Simulation summary

Formula & Symmetry & System & Method & Remark & Result \\
\hline
GaInO4Zn & No. 160 & Sb replacing Zn (Sb_Zn), ordered host, defect charge +1, defect density 1E20/cm³, carrier scattering of phonons omitted, direction-averaged & HSE06 (partly with r2SCAN force constants) + T-matrix and Boltzmann transport & the same calculation in r2SCAN missed its lab check on dopants that give free carriers; the real, disordered material conducts heat much less well & lattice thermal conductivity κL at 300 K in the mass-only approximation for defect scattering 22.7 W m⁻¹ K⁻¹ \\
zinc-blende BP & No. 216 & Mo replacing B (Mo_B), +1 charge state with 2 unpaired e⁻, excluding scattering by free carriers & r2SCAN + T-matrix and Boltzmann transport & this method missed its lab check on dopants that give free carriers; leaves out scattering by the defect's spin or reorientation; rough, as it's largely extrapolated to long waves & κph (T = 300 K, n_def = 1 × 10²¹ cm⁻³) 37.1 W m⁻¹ K⁻¹ \\
cubic CdTe & - & - & PBEsol (partly with r2SCAN force constants) + Boltzmann transport (3- and 4-phonon scattering) & well above measurements, though those samples conduct poorly & phonon thermal conductivity of the isotopically pure crystal at 300 K 6.31 W m⁻¹ K⁻¹ \\
zinc-blende Ge0.5Si0.5 & - & N in an interstitial position (N_i), ordered host, defect in charge state -1, excluding free-carrier scattering & HSE06 (partly with r2SCAN force constants) + T-matrix and Boltzmann transport & the same calculation in r2SCAN missed its lab check on dopants that give free carriers; from a small supercell, whose images affect the defect strongly; the real, disordered material conducts heat much less well & 300 K lattice thermal conductivity at a defect density of 1E17 cm-3 132 W m⁻¹ K⁻¹; κL at 300 K with 1 × 10¹⁸ defects/cm³ 128 W m⁻¹ K⁻¹; phonon contribution to the thermal conductivity at 300 K with 1 × 10¹⁹ defects per cm³ 102 W m⁻¹ K⁻¹; κ_latt(300 K) at a defect concentration of 1×10²⁰ cm⁻³ 50.2 W m⁻¹ K⁻¹; κph (T = 300 K, n_def = 1 × 10²¹ cm⁻³) 18.0 W m⁻¹ K⁻¹ \\
zinc-blende AlP & No. 216 & H replacing P (H_P), charge state 0, off-center H resembling a vacancy-interstitial pair, defect density 1e20 cm⁻³ & r2SCAN + T-matrix and Boltzmann transport & this method missed its lab check & lattice thermal conductivity (T = 300 K, boundary mean free path Λb = 20 nm) 9.91 W m⁻¹ K⁻¹; lattice thermal conductivity (T = 300 K, boundary mean free path Λb = 100 nm) 17.5 W m⁻¹ K⁻¹; lattice thermal conductivity (T = 300 K, boundary mean free path Λb = 1000 nm) 26.0 W m⁻¹ K⁻¹ \\
diamond (C) & - & substitutional Ce impurity (Ce_C), uncharged & r2SCAN + T-matrix and Boltzmann transport & this method missed its lab check & 300 K lattice thermal conductivity at a defect density of 1E17 cm-3 2310 W m⁻¹ K⁻¹; κL at 300 K with 1 × 10¹⁸ defects/cm³ 2130 W m⁻¹ K⁻¹; phonon contribution to the thermal conductivity at 300 K with 1 × 10¹⁹ defects per cm³ 1360 W m⁻¹ K⁻¹; κ_latt(300 K) at a defect concentration of 1×10²⁰ cm⁻³ 378 W m⁻¹ K⁻¹ \\
wurtzite AlN & No. 186 & Pt replacing Al (Pt_Al), charge state 0, 3 unpaired spins, defect concentration 1e20 cm⁻³, isotropic average & PBEsol (partly with r2SCAN force constants) + T-matrix and Boltzmann transport & the same calculation in r2SCAN missed its lab check; leaves out scattering by the defect's spin or reorientation & lattice thermal conductivity (T = 300 K, boundary mean free path Λb = 20 nm) 28.4 W m⁻¹ K⁻¹; lattice thermal conductivity (T = 300 K, boundary mean free path Λb = 100 nm) 59.5 W m⁻¹ K⁻¹; lattice thermal conductivity (T = 300 K, boundary mean free path Λb = 1000 nm) 90.7 W m⁻¹ K⁻¹ \\
4H-SiC & P63mc & O on C's site, 4H polytype, hexagonal (h) C site, charge +2, no free-carrier scattering, 1e20 defects/cm³, averaged over directions & HSE06 (partly with r2SCAN force constants) + T-matrix and Boltzmann transport & the same calculation in r2SCAN missed its lab check on dopants that give free carriers; the defect's scattering is probably a little low & κL (300 K, defect IFC perturbation only) 254 W m⁻¹ K⁻¹ \\
alpha-Al2O3 & R-3c & In on Al's site, charge -2, In relaxed off the site, no free-carrier scattering, 1e20 defects/cm³, averaged over directions & PBEsol (partly with r2SCAN force constants) + T-matrix and Boltzmann transport & the same calculation in r2SCAN missed its lab check on dopants that give free carriers; the defect's scattering is probably a little low; may not be converged in the phonon mesh & lattice thermal conductivity (T = 300 K, boundary mean free path Λb = 20 nm) 9.54 W m⁻¹ K⁻¹; lattice thermal conductivity (T = 300 K, boundary mean free path Λb = 100 nm) 14.1 W m⁻¹ K⁻¹; lattice thermal conductivity (T = 300 K, boundary mean free path Λb = 1000 nm) 19.6 W m⁻¹ K⁻¹ \\
zinc-blende AsGa & - & Sb replacing Ga (Sb_Ga), neutral charge state, defect density 1×10²⁰ cm⁻³ & r2SCAN + T-matrix and Boltzmann transport & this method missed its lab check; rough, as its electronic state depends on the k-points & lattice thermal conductivity κL at 300 K in the mass-only approximation for defect scattering 35.0 W m⁻¹ K⁻¹; κL (300 K, defect IFC perturbation only) 16.3 W m⁻¹ K⁻¹ \\
cubic In2O3 & - & Be replacing In (Be_In), In site with C2 symmetry, -1 charge state, Be off-center, free-carrier scattering neglected, defect concentration 1×10²⁰ cm⁻³ & r2SCAN + T-matrix and Boltzmann transport & this method missed its lab check on dopants that give free carriers & lattice thermal conductivity κL at 300 K in the mass-only approximation for defect scattering 12.8 W m⁻¹ K⁻¹ \\
cubic AsB & No. 216 & P replacing B (P_B), defect charge +1, spin moment 1 μB, phonon-electron scattering not included & PBEsol (partly with r2SCAN force constants) + T-matrix and Boltzmann transport & the same calculation in r2SCAN missed its lab check on dopants that give free carriers; leaves out scattering by the defect's spin or reorientation; rough, as it's largely extrapolated to long waves; rough, as its electronic state depends on the k-points & κph (T = 300 K, n_def = 1 × 10²¹ cm⁻³) 38.8 W m⁻¹ K⁻¹ \\
β-Ga2O3 & C2/m & C on O's site, threefold (two tetrahedral Ga neighbors) O site, neutral, C relaxed off the site, 1e20 defects/cm³, averaged over directions & HSE06 (partly with r2SCAN force constants) + T-matrix and Boltzmann transport & the same calculation in r2SCAN missed its lab check & lattice thermal conductivity (T = 300 K, boundary mean free path Λb = 20 nm) 5.06 W m⁻¹ K⁻¹; lattice thermal conductivity (T = 300 K, boundary mean free path Λb = 100 nm) 7.99 W m⁻¹ K⁻¹; lattice thermal conductivity (T = 300 K, boundary mean free path Λb = 1000 nm) 12.0 W m⁻¹ K⁻¹ \\
alpha-GaN & - & Mg in an interstitial position (Mg_i), charge state +2, free-carrier scattering neglected, defect concentration 1 × 10²⁰ cm⁻³, directionally averaged & PBEsol (partly with r2SCAN force constants) + T-matrix and Boltzmann transport & the same calculation in r2SCAN missed its lab check on dopants that give free carriers; the defect's scattering is probably a little low & lattice thermal conductivity at 300 K with defect scattering from force-constant changes only (defect mass neglected) 117 W m⁻¹ K⁻¹ \\
diamond-cubic Ge & No. 227 & substitutional Ru impurity (Ru_Ge), neutral charge state, defect density 1×10²⁰ cm⁻³ & HSE06 (partly with r2SCAN force constants) + T-matrix and Boltzmann transport & the same calculation in r2SCAN missed its lab check; from a small supercell, whose images affect the defect strongly & lattice thermal conductivity κL at 300 K in the mass-only approximation for defect scattering 62.8 W m⁻¹ K⁻¹; κL (300 K, defect IFC perturbation only) 54.0 W m⁻¹ K⁻¹ \\
wurtzite OZn & No. 186 & Sb replacing Zn (Sb_Zn), charge state +3, free-carrier scattering neglected, defect concentration 1 × 10²⁰ cm⁻³, directionally averaged & HSE06 (partly with r2SCAN force constants) + T-matrix and Boltzmann transport & the same calculation in r2SCAN missed its lab check on dopants that give free carriers; the defect's scattering is probably a little low; the change in the bonds probably reaches beyond the atoms calculated & κL (300 K, defect IFC perturbation only) 29.6 W m⁻¹ K⁻¹ \\
wurtzite BeO & - & Cr replacing Be (Cr_Be), charge state -1, 5 unpaired electrons, free-carrier scattering neglected, defect concentration 1 × 10²⁰ cm⁻³, directionally averaged & HSE06 (partly with r2SCAN force constants) + T-matrix and Boltzmann transport & the same calculation in r2SCAN missed its lab check on dopants that give free carriers; the defect's scattering is probably a little low; leaves out scattering by the defect's spin or reorientation & lattice thermal conductivity (T = 300 K, boundary mean free path Λb = 20 nm) 42.7 W m⁻¹ K⁻¹; lattice thermal conductivity (T = 300 K, boundary mean free path Λb = 100 nm) 87.0 W m⁻¹ K⁻¹; lattice thermal conductivity (T = 300 K, boundary mean free path Λb = 1000 nm) 128 W m⁻¹ K⁻¹ \\
Si-I & - & substitutional Li impurity (Li_Si), defect charge -1, spin moment 2 μB, concentration 1·10²⁰ cm⁻³, neglecting scattering by free electrons and holes & r2SCAN + T-matrix and Boltzmann transport & this method missed its lab check on dopants that give free carriers; leaves out scattering by the defect's spin or reorientation; rough, as its electronic state depends on the k-points; rough, as an atom is too loosely held to be harmonic & lattice thermal conductivity κL at 300 K in the mass-only approximation for defect scattering 139 W m⁻¹ K⁻¹; κL (300 K, defect IFC perturbation only) 40.1 W m⁻¹ K⁻¹ \\
beta-N4Si3 & - & P replacing Si (P_Si), 1×10²⁰ cm⁻³ of defects in the +1 charge state, neglecting phonon-carrier scattering & PBEsol (partly with r2SCAN force constants) + T-matrix and Boltzmann transport & the same calculation in r2SCAN missed its lab check on dopants that give free carriers; the defect's scattering is probably a little low; this method makes the pure crystal's conductivity far too high & κL (⊥ c, 300 K) 105 W m⁻¹ K⁻¹; c-axis lattice thermal conductivity κL at 300 K 240 W m⁻¹ K⁻¹ \\
3C-GaP & - & As replacing Ga (As_Ga), 1×10²⁰ cm⁻³ of defects in the +2 charge state, neglecting phonon-carrier scattering & HSE06 (partly with r2SCAN force constants) + T-matrix and Boltzmann transport & the same calculation in r2SCAN missed its lab check on dopants that give free carriers; the defect's scattering is probably a little low & κL (300 K, defect IFC perturbation only) 86.2 W m⁻¹ K⁻¹ \\
MgO & Fm-3m & Na on Mg's site, charge -1, no free-carrier scattering, 1e20 defects/cm³ & PBEsol (partly with r2SCAN force constants) + T-matrix and Boltzmann transport & the same calculation in r2SCAN missed its lab check on dopants that give free carriers; the defect's scattering is probably a little low & lattice thermal conductivity (T = 300 K, boundary mean free path Λb = 20 nm) 18.7 W m⁻¹ K⁻¹; lattice thermal conductivity (T = 300 K, boundary mean free path Λb = 100 nm) 30.8 W m⁻¹ K⁻¹; lattice thermal conductivity (T = 300 K, boundary mean free path Λb = 1000 nm) 41.8 W m⁻¹ K⁻¹ \\
wurtzite InN & - & Sn replacing In (Sn_In), charge state +1, free-carrier scattering neglected, defect concentration 1 × 10²⁰ cm⁻³, directionally averaged & r2SCAN + T-matrix and Boltzmann transport & this method missed its lab check on dopants that give free carriers & lattice thermal conductivity κL at 300 K in the mass-only approximation for defect scattering 117 W m⁻¹ K⁻¹ \\
monoclinic HfO2 & No. 14 & O vacancy, fourfold O site, neutral, 1e20 defects/cm³, axes a < b < c & r2SCAN + T-matrix and Boltzmann transport & this method missed its lab check; the host's anharmonic force constants fit less well than usual; a lower structure may have been missed; this charge state may not be the stable one & κph (∥ a, 300 K) 12.5 W m⁻¹ K⁻¹; κL along b at 300 K 13.7 W m⁻¹ K⁻¹; κ_lat normal to the ab plane at 300 K 10.6 W m⁻¹ K⁻¹ \\
cubic AlAs & - & Mo replacing Al (Mo_Al), +1 charge state with 2 unpaired e⁻, excluding scattering by free carriers & HSE06 (partly with r2SCAN force constants) + T-matrix and Boltzmann transport & the same calculation in r2SCAN missed its lab check on dopants that give free carriers; the defect's scattering is probably a little low; leaves out scattering by the defect's spin or reorientation & 300 K lattice thermal conductivity at a defect density of 1E17 cm-3 99.8 W m⁻¹ K⁻¹; κL at 300 K with 1 × 10¹⁸ defects/cm³ 97.1 W m⁻¹ K⁻¹; phonon contribution to the thermal conductivity at 300 K with 1 × 10¹⁹ defects per cm³ 79.6 W m⁻¹ K⁻¹; κ_latt(300 K) at a defect concentration of 1×10²⁰ cm⁻³ 40.2 W m⁻¹ K⁻¹; κph (T = 300 K, n_def = 1 × 10²¹ cm⁻³) 14.6 W m⁻¹ K⁻¹ \\